compound, system, method, remark, result
dimerized Ge(100)-(2×1) with one terminal Ge-H bond per dimer atom, "etch step (*Ge)2(*GeH)GeH + H2O(g) → (*Ge)2GeH(OH) + *GeH2 (H2O breaking the Ge-Ge dimer bond), lateral cell size: 1.28 nm²", HSE06-D3(BJ)//r²SCAN+rVV10 with a ωB97M-V cluster correction, r2SCAN+rVV10 missed its lab check on barriers, activation barrier (from the adsorbed state) 1.49 eV; overall barrier (largest rise from any state to a later one) 1.49 eV
otherwise H-covered AlN(0001), "reaction B(C2H5)3(g) + NH2* → NH(B(C2H5)2)* + C2H6(g) (exchange with a surface group; the two bonds swap partners) at a surface Al atom, H on three top atoms in four, a neighbouring Al bears H, 1.00 nm² cell", r²SCAN+rVV10, not checked against measurements; the surface rearranged as it relaxed, "activation barrier (from the adsorbed state) 1.48 eV; transition-state energy (relative to the separated reactants) 0.62 eV; reverse barrier (from the adsorbed products) 2.22 eV; overall barrier (largest rise from any state to a later one, desorption included) 1.48 eV"
amorphous Si3N4 with 4.3 NH2 and 4.3 NH per nm², "reaction N-H* + InMe3 → N-InMe2* + CH4 (first ligand exchange), computational cell spanning 1.16 nm^2", rev-vdW-DF2//r²SCAN+rVV10, r2SCAN+rVV10 missed its lab check on barriers; its edge-sharing tetrahedra may be unusually reactive; one patch of a glass that a learned potential made, "activation barrier (from the adsorbed state) 1.09 eV; transition-state energy (relative to the separated reactants) -0.01 eV; reverse barrier (from the adsorbed products) 1.61 eV; overall barrier (largest rise from any state to a later one, desorption included) 1.09 eV"
"Si(111), with one H on each top Si atom", "etch step OH(g) → OH (on its neighbour Si and a further Si), with the surface's Si-Si parted (the first reaction of OH• near the Si-Si back bond of (*Si)2Si(OH)2; once the site has reacted with 1 H2O), 1.15 nm² cell", HSE06-D3(BJ)//r²SCAN+rVV10, this method missed its lab check on barriers; a barrierless path may exist; a lower path may exist; another bond may react more easily; its electronic state is in doubt; semilocal DFT tends to lower or remove radicals' barriers, activation barrier (from an intermediate) 0.34 eV; transition-state energy (relative to the separated reactants) -1.62 eV; reverse barrier (from an intermediate) 0.06 eV; overall barrier (largest rise from any state to a later one) 0.34 eV
"GaN(0001), with three Cl for every four top Ga atoms", "etch step *GaCl2 + *N + HF(g) + HF(g) → *GaCl2-F + *N-H + HF(g), where F is shared with Ga and Ga (HF splitting its H-F bond over GaCl2 and N, with a second HF as the proton's relay), 1.05 nm² cell", ωB97M-V//r²SCAN+rVV10, not checked against measurements; a higher saddle may lie on the way; other bonds change too; the polar slab has an unscreened field; the saddle covers only a later part of the step, "activation barrier (from the adsorbed state) 1.89 eV; transition-state energy (relative to the separated reactants) 0.92 eV; overall barrier (largest rise from any state to a later one, desorption included) 1.89 eV"
otherwise H-covered 4H-SiC(0001) with bilayer steps, "reaction SiH3* + H* → SiH2* + H2(g) (elimination from an adsorbed fragment; the group's H leaves with the other site's H) at an atom of a step's edge and a top atom bonded to it (C-SiH3 and Si-H), 2.62 nm² cell", RPBE//r²SCAN+rVV10, not checked against measurements, activation barrier (from the start of the path) 2.92 eV; reverse barrier (from the adsorbed products) 1.41 eV
clean (101̄0) facet of wurtzite-phase ZnO, "reaction TiCl3* → TiCl2* + Cl* (further dissociation; following TiCl4 → TiCl3* + Cl*; the grafted Ti is bonded to two O of the surface), 1.34 nm² simulation cell", HSE06-D3(BJ)//r²SCAN+rVV10, not checked against measurements, activation barrier 0.38 eV; reverse barrier 1.12 eV
otherwise H-terminated Ge(001)-(2×1), "reaction F* + H* → HF(g) (recombinative desorption) at facing atoms of two dimer rows (Ge-F and Sn-H), 2.56 nm² simulation cell", rev-vdW-DF2//r²SCAN+rVV10, "r2SCAN+rVV10 missed its lab check on barriers; a state with two lone dangling bonds may have a lower, spin-polarized form", "activation barrier 1.47 eV; reverse barrier (from the adsorbed products) 0.44 eV; overall barrier (largest rise from any state to a later one, desorption included) 1.54 eV"